Formula & Case & Method & Energy difference ΔE with respect to the unstrained lattice [meV atom⁻¹] & Mean in-plane 2D stress (positive = tensile) [N/m] \\
\hline
C & sheet, +1.6% biaxial strain in its plane & PET-OMat-S (machine-learned potential) & 16.64 & 6.093 \\